{"formula": "AuPd6Ti2", "sg": "C2/m", "xc": "DFT-r2SCAN", "Ti 3d electron count per atom (filled states)": 2.7, "centroid of the occupied Ti 3d PDOS (EF = 0) [eV]": -2.31, "Pd 4d electron count per atom (filled states)": 9.3, "centroid of the occupied Pd 4d PDOS (EF = 0) [eV]": -3.10, "Au 5d electron count per atom (filled states)": 9.6, "centroid of the occupied Au 5d PDOS (EF = 0) [eV]": -5.03}
{"formula": "ZrSr3Si2O9", "sg": "P21/c", "xc": "DFT-r2SCAN", "Zr 4d electron count per atom (filled states)": 1.8, "band center ε_4d − E_VBM of occupied Zr states [eV]": -2.47, "Si 3p electron count per atom (filled states)": 0.9, "band center ε_3p − E_VBM of occupied Si states [eV]": -3.68, "O 2p electron count per atom (filled states)": 5.2, "band center ε_2p − E_VBM of occupied O states [eV]": -1.91}
{"formula": "CrAlTe4", "sg": "P2/m", "xc": "r²SCAN+rVV10", "Al 3p electron count per atom (filled states)": 2.0, "Cr 3d electron count per atom (filled states)": 4.9, "centroid of the occupied Cr 3d PDOS (EF = 0) [eV]": -1.83, "Te 5s electron count per atom (filled states)": 1.8, "centroid of the occupied Te 5s PDOS (EF = 0) [eV]": -10.83, "Te 5p electron count per atom (filled states)": 4.2}
{"formula": "Ti2ZrC2", "sg": "R-3m", "xc": "DFT-r2SCAN", "Zr 4d electron count per atom (filled states)": 2.9, "Ti 3d electron count per atom (filled states)": 2.7, "centroid of the occupied Ti 3d PDOS (EF = 0) [eV]": -1.98, "C 2p electron count per atom (filled states)": 3.3, "centroid of the occupied C 2p PDOS (EF = 0) [eV]": -3.12}
{"formula": "Ba3Cr2NpO9", "sg": "P-3m1", "xc": "r²SCAN+U", "Ba 5p electron count per atom (filled states)": 5.9, "band center ε_5p − E_VBM of occupied Ba states [eV]": -11.12, "Cr 3d electron count per atom (filled states)": 4.1, "band center ε_3d − E_VBM of occupied Cr states [eV]": -2.25, "Np 6d electron count per atom (filled states)": 1.8, "band center ε_6d − E_VBM of occupied Np states [eV]": -4.25}
{"formula": "SnAuNd", "sg": "P63/mmc", "xc": "DFT-r2SCAN", "Sn 5p electron count per atom (filled states)": 3.2, "centroid of the occupied Sn 5p PDOS (EF = 0) [eV]": -2.63}
{"formula": "Tl3NpI8", "sg": "C222", "xc": "r²SCAN+U", "Tl 6s electron count per atom (filled states)": 1.9, "centroid of the occupied Tl 6s PDOS (EF = 0) [eV]": -4.31, "Tl 6p electron count per atom (filled states)": 1.1, "Np 6d electron count per atom (filled states)": 2.3, "Np 5f electron count per atom (filled states)": 3.9, "centroid of the occupied Np 5f PDOS (EF = 0) [eV]": -1.98}
{"formula": "CrMgF5", "sg": "P212121", "xc": "r²SCAN+U", "Cr 3d electron count per atom (filled states)": 3.8, "band center ε_3d − E_VBM of occupied Cr states [eV]": -2.09, "F 2p electron count per atom (filled states)": 5.7, "band center ε_2p − E_VBM of occupied F states [eV]": -3.71}